Relaxed structures from a DFT study of the reaction Cu(P(CH3)3)(Cp)* → Cu(cyclo[CCHCHCHCH])(P(CH3)3)* + H* on Al-terminated θ-CuAl2(001) precovered with 6.6 CH3 per nm²

They can include metastable forms and reference structures, such as a clean host or a free molecule. Learned potentials proposed many of the starting structures, and made any amorphous part.

A slab (Al80C12Cu30H36), relaxed in rev-vdW-DF2 with the first 60 atoms held:
158
Lattice="13.5152 0 0 0 13.5152 0 0 0 27.5" pbc="T T F"
Al 2.275 0.068 6
Al 5.474 0.428 6
Al 13.447 2.275 6
Al 3.131 2.635 6
Al 7.681 2.771 6
Al 10.88 3.131 6
Al 5.338 4.978 6
Al 8.537 5.338 6
Al 13.087 5.474 6
Al 2.771 5.834 6
Al 10.744 7.681 6
Al 0.428 8.041 6
Al 4.978 8.177 6
Al 8.177 8.537 6
Al 2.635 10.384 6
Al 5.834 10.744 6
Al 10.384 10.88 6
Al 0.068 11.24 6
Al 8.041 13.087 6
Al 11.24 13.447 6
Cu 0 0 7.218
Cu 9.461 1.352 7.218
Cu 5.406 2.703 7.218
Cu 1.352 4.055 7.218
Cu 10.812 5.406 7.218
Cu 6.758 6.758 7.218
Cu 2.703 8.109 7.218
Cu 12.164 9.461 7.218
Cu 8.109 10.812 7.218
Cu 4.055 12.164 7.218
Al 3.987 0.924 8.435
Al 7.186 1.284 8.435
Al 11.736 1.419 8.435
Al 1.419 1.779 8.435
Al 9.393 3.627 8.435
Al 12.591 3.987 8.435
Al 3.627 4.122 8.435
Al 6.826 4.482 8.435
Al 1.284 6.33 8.435
Al 4.482 6.69 8.435
Al 9.033 6.826 8.435
Al 12.232 7.186 8.435
Al 6.69 9.033 8.435
Al 9.889 9.393 8.435
Al 0.924 9.529 8.435
Al 4.122 9.889 8.435
Al 12.096 11.736 8.435
Al 1.779 12.096 8.435
Al 6.33 12.232 8.435
Al 9.529 12.591 8.435
Cu 0 0 9.653
Cu 9.461 1.352 9.653
Cu 5.406 2.703 9.653
Cu 1.352 4.055 9.653
Cu 10.812 5.406 9.653
Cu 6.758 6.758 9.653
Cu 2.703 8.109 9.653
Cu 12.164 9.461 9.653
Cu 8.109 10.812 9.653
Cu 4.055 12.164 9.653
Al 10.701 7.721 10.75
Al 2.56 10.428 10.731
Al 5.548 0.406 10.846
Al 3.121 2.605 10.793
Al 10.931 3.091 10.785
Al 13.095 5.483 10.8
Al 0.407 8.056 10.815
Al 4.995 8.207 10.761
Al 5.869 10.755 10.829
Al 10.38 10.857 10.843
Al 2.236 0.023 10.872
Al 13.508 2.216 10.876
Al 7.702 2.774 10.887
Al 5.306 4.989 10.885
Al 8.513 5.297 10.885
Al 2.807 5.816 10.909
Al 8.141 8.559 10.855
Al 0 11.293 10.902
Al 8.068 13.066 10.937
Al 11.281 13.45 10.877
Cu 9.527 1.347 12.14
Cu 5.405 2.681 12.101
Cu 10.809 5.356 12.092
Cu 6.74 6.774 12.107
Cu 2.666 8.088 12.073
Cu 12.165 9.506 12.139
Cu 4.086 12.144 12.098
Cu 1.41 4.029 12.167
Cu 8.113 10.747 12.22
Cu 0.023 13.497 12.243
Al 3.776 0.92 12.924
Al 12.591 3.75 12.93
Al 9.167 7.043 12.928
Al 4.231 9.799 12.901
Al 1.058 9.736 12.966
Al 9.816 12.446 13.001
Al 6.767 4.481 13.136
Al 1.091 6.371 13.052
Al 12.129 7.224 13.101
Al 7.246 1.327 13.152
Al 4.562 7.011 13.282
Al 9.953 3.438 13.481
Al 3.499 3.556 13.476
Al 6.936 8.84 13.549
Al 6.143 11.634 13.503
Al 11.651 1.089 13.588
Al 1.167 1.819 13.576
Al 10.062 9.619 13.572
Al 12.439 11.601 13.607
Al 1.961 12.269 13.553
C 7.291 1.175 15.127
C 7.039 4.77 15.08
C 3.941 6.912 15.182
H 7.965 5.318 15.288
H 3.045 6.282 15.288
C 10.089 3.933 15.421
H 6.212 5.43 15.374
H 3.643 7.945 15.43
H 7.741 0.241 15.487
C 11.194 0.853 15.533
H 7.938 2 15.463
C 3.721 3.685 15.452
H 9.949 5.02 15.522
C 6.982 8.588 15.536
C 6.058 11.783 15.488
C 2.476 12.44 15.485
H 10.1 0.799 15.641
H 6.303 1.301 15.595
C 0.859 1.994 15.551
C 10.197 9.45 15.562
C 12.825 11.373 15.563
H 3.481 12.873 15.586
H 11.119 3.709 15.736
H 7.005 3.868 15.703
H 3.927 2.664 15.814
H 0.435 2.976 15.817
H 4.556 4.32 15.761
H 7.435 7.626 15.817
H 11.244 9.26 15.837
H 13.33 10.416 15.769
H 5.621 12.73 15.825
H 0.181 1.219 15.929
H 2.807 4.044 15.946
H 4.681 6.583 15.923
H 5.951 8.601 15.92
H 9.602 8.589 15.892
H 5.427 10.965 15.865
H 2.501 11.429 15.927
H 7.055 11.681 15.942
H 13.463 12.177 15.948
H 7.534 9.392 16.04
H 11.621 13.46 15.972
H 11.546 1.708 16.126
H 1.818 1.888 16.077
H 9.405 3.422 16.111
H 9.853 10.338 16.115
H 11.885 11.385 16.131
H 1.786 13.051 16.08
